Computed values

4H-SiC (P63mc), vanadium (V, which isn't a vacancy) on Si's site next to interstitial H, 4H polytype, charge +1, spin 1/2, on the quasi-cubic site of Si, about C1 symmetry, nucleus: H with 1 C at 1.09 Å and 1 V at 1.85 Å, part of the defect, 1.85 Å from the atom with the most spin
functional: HSE06
isotropic ¹H HFCC a_iso: -6.05 MHz
¹H dipolar hyperfine coupling T (A∥ = a_iso + 2T): 12.9 MHz
Voronoi spin population of the atom: 0.023 electrons
PAW-sphere s spin population of the atom: -0.001 electrons
net p-electron spin within the atom's projector augmented-wave sphere: 0.001 electrons